Compound  System  Functional  Remark  Result
oxygen vacancy in amorphous In–Ga–Zn–O (In:Ga:Zn = 5:1:3)  N = 168 atoms, sample 2, E_F − E_CBM = 0, with respect to ½O2  DD-PBE0  a learned potential made the glass; not checked against measurements  formation energy of the energetically most favourable site, charge +2 1.79 eV
interstitial H in amorphous In-W-Zn oxide (In:W:Zn = 3:1:2)  mean over samples, Fermi level at the conduction band minimum, against ½H2  HSE06  a learned potential made the glass; not checked against measurements; single trapped electrons weren't searched, and may be lower in hybrids  formation energy of the energetically most favourable site, charge +1 -0.67 eV; defect formation energy at the lowest-energy site (q = -1, only the hydride counted for q = -1) 0.04 eV
interstitial H in amorphous In2O3 (in cells of 150 atoms)  N = 150 atoms, sample 3, E_F − E_CBM = 0, with respect to ½H2  r²SCAN  a learned potential made the glass; not checked against measurements; the trap may ionise in a larger cell  formation energy of a hydroxyl with two nearby trapped electrons at the most stable site in charge state -1 1.46 eV
hydrogen interstitial defect in amorphous In-Sn-Zn oxide of metal composition In:Sn:Zn = 3:1:2  N = 145 atoms, sample 2, E_F − E_CBM = 0, with respect to ½H2  HISS  a learned potential made the glass; not checked against measurements  formation energy of the energetically most favourable site, charge +1 -1.04 eV; defect formation energy at the lowest-energy site (q = -1, only the hydride counted for q = -1) 0.55 eV; formation energy of a hydroxyl with two nearby trapped electrons at the most stable site in charge state -1 -0.20 eV